Crystal; Symmetry; System; Method; Remark; Result
BaPdP; P2_13; P_i⁰, supercell of 24 atoms; r²SCAN; -; density of states within about 0.4 eV of the Fermi energy 0.405 states/eV per atom
Sc3Rh; Pnma; -; optPBE-vdW; -; density of states within about 0.4 eV of the Fermi energy 1.065 states/eV per atom
CaPt2GeSi; P4/nmm; Pt_i⁰, supercell of 30 atoms; mTASK; -; density of states within about 0.4 eV of the Fermi energy 0.329 states/eV per atom
Sr2Cu3InGe4; P-4m2; -; LDA; -; density of states within about 0.4 eV of the Fermi energy 0.320 states/eV per atom
NbCo2; Cmcm; -; r²SCAN; -; "density of states within about 0.4 eV of the Fermi energy 1.141 states/eV per atom; spin polarization P close to the Fermi level -20.11 %; maximum spin magnetic moment on a single atom 1.804 μB"
Ti7GaN2; Fm-3m; P_N, substituted fraction x = 1/8; LDA; doubtful: the average over energy may be far from the value at the Fermi level itself, and can even change the other way; density of states within about 0.4 eV of the Fermi energy 0.926 states/eV per atom
Zr2TiMo3N6; P312; v_Mo⁰ (site 2 of 3), supercell of 36 atoms; PBEsol; -; density of states within about 0.4 eV of the Fermi energy 0.376 states/eV per atom
niobium(II) sulfide; P3m1; Ag_Nb, substituted fraction x = 1/18; r²SCAN+SOC; -; density of states within about 0.4 eV of the Fermi energy 0.545 states/eV per atom
WSi2C3; P3m1; v_C⁰ (next to 4 Si), supercell of 24 atoms; r²SCAN; -; density of states within about 0.4 eV of the Fermi energy 0.309 states/eV per atom
YIrSi; Pnma; Hf_Y, Hf doping level: 25%; PBEsol; -; density of states within about 0.4 eV of the Fermi energy 0.433 states/eV per atom
HfFe4Ge2; P4_2/mnm; v_Ge⁰, supercell of 28 atoms; PBEsol; -; "density of states within about 0.4 eV of the Fermi energy 0.992 states/eV per atom; spin polarization P close to the Fermi level -0.06 %; total spin magnetic moment of the cell 19.09 μB; maximum spin magnetic moment on a single atom 1.603 μB"
RuIrO4; I4_1md; -; OFR2; -; density of states within about 0.4 eV of the Fermi energy 0.482 states/eV per atom
trivanadium tetrasulfide; P6_3/m; I_S (4-fold site), substituted fraction x = 1/16; LDA; -; density of states within about 0.4 eV of the Fermi energy 0.572 states/eV per atom
TiV2Ir; F-43m; -; BEEF-vdW; -; density of states within about 0.4 eV of the Fermi energy 0.865 states/eV per atom
V3Mn4Si; R-3m; -; r²SCAN+rVV10; doubtful; "density of states within about 0.4 eV of the Fermi energy 0.403 states/eV per atom; spin polarization P close to the Fermi level -71.09 %; maximum spin magnetic moment on a single atom 1.387 μB"
ZrNb3C4; R-3m; Si_C (next to 3 Nb and 3 Zr), substituted fraction x = 1/16; r²SCAN; -; density of states within about 0.4 eV of the Fermi energy 0.324 states/eV per atom
SrGaSb; Pnma; -; r²SCAN; -; density of states within about 0.4 eV of the Fermi energy 0.135 states/eV per atom
Sc3ZrO; Pm-3m; v_Sc⁰, supercell of 40 atoms; vdW-DF3-opt2; -; density of states within about 0.4 eV of the Fermi energy 1.307 states/eV per atom
NiCu2Zn3; P-3m1; -; r²SCAN+rVV10; -; density of states within about 0.4 eV of the Fermi energy 0.335 states/eV per atom
Ca2PdCuP2; Amm2; -; EV93; doubtful; density of states within about 0.4 eV of the Fermi energy 0.250 states/eV per atom
TaCuGe; Pnma; -; HLE17; -; density of states within about 0.4 eV of the Fermi energy 0.275 states/eV per atom
La2PtGe3; Pmm2; -; r²SCAN+SOC; -; density of states within about 0.4 eV of the Fermi energy 0.427 states/eV per atom
Co3Si; P63/mmc; Pd substituting for Si, 1 in 6; PBEsol; -; "density of states within about 0.4 eV of the Fermi energy 1.287 states/eV per atom; spin polarization P close to the Fermi level -46.24 %; total spin magnetic moment of the cell 20.11 μB; maximum spin magnetic moment on a single atom 1.205 μB"
6H-BaRuO3; P63/mmc; Lu substituting for Ba (site 2 of 2), 1 in 6; PBEsol; -; density of states within about 0.4 eV of the Fermi energy 0.655 states/eV per atom
dicobalt boride; I4/mcm; P_B, substituted fraction x = 1/8; LDA; -; "density of states within about 0.4 eV of the Fermi energy 1.116 states/eV per atom; spin polarization P close to the Fermi level -35.82 %; total spin magnetic moment of the cell 10.79 μB; maximum spin magnetic moment on a single atom 0.784 μB"
WTi3O8; Immm; -; HSE06; -; "density of states within about 0.4 eV of the Fermi energy 0.154 states/eV per atom; spin polarization P close to the Fermi level 94.13 %; maximum spin magnetic moment on a single atom 0.700 μB"
SrAg4Zn; P3m1; -; r²SCAN; -; density of states within about 0.4 eV of the Fermi energy 0.381 states/eV per atom
LuPd2Si2; I4/mmm; Pt substituting for Pd, 1 in 10; PBEsol; -; density of states within about 0.4 eV of the Fermi energy 0.488 states/eV per atom
purple plague (gold dialuminide); -; Na_Al, Na doping level: 12.5%; rev-vdW-DF2; -; density of states within about 0.4 eV of the Fermi energy 0.340 states/eV per atom
PdNb2S4Se2; C2/m; Al_Pd, substituted fraction x = 1/5; rVV10; -; density of states within about 0.4 eV of the Fermi energy 0.188 states/eV per atom
SnGe3Si; R3m; -; PBEsol; doubtful: it relaxed to a cell whose proportions differ from the given one's by over 8%; density of states within about 0.4 eV of the Fermi energy 0.080 states/eV per atom
Ti2Rh5Si; Pbam; -; PBEsol; -; "density of states within about 0.4 eV of the Fermi energy 0.401 states/eV per atom; G_VRH 112.5 GPa; VRH Young's modulus 293.7 GPa; VRH Poisson's ratio 0.305"